r²SCAN run on Ca2Zn (I4/mmm) finished: interband ε2 (3 eV) = 2.8, interband ε2 (5 eV) = 3.5
r²SCAN run on Ba2Pt3CuSi4 (P-4m2) finished: interband ε2 (0.5 eV) = 60, interband ε2 (0.75 eV) = 48, interband ε2 (1 eV) = 30, interband ε2 (1.25 eV) = 19, interband ε2 (1.5 eV) = 19, interband ε2 (2 eV) = 12
r²SCAN run on TaNbMo14 (Cmmm) finished: interband ε2 (3 eV) = 23, interband ε2 (5 eV) = 20
r²SCAN run on VMo3P2 (Immm) finished: interband ε2 (0.5 eV) = 68, interband ε2 (0.75 eV) = 39, interband ε2 (1 eV) = 37, interband ε2 (1.25 eV) = 36, interband ε2 (1.5 eV) = 36, interband ε2 (2 eV) = 29